Computed values

| Compound | Symmetry | Functional | Size of the Cu NMR quadrupolar coupling CQ [MHz] | Highest ν_NQR(Cu) [MHz] |
|---|---|---|---|---|
| Ca₂Pt₃CuSn₄ | P-4m2 | r2SCAN | 3.74 | 1.87 |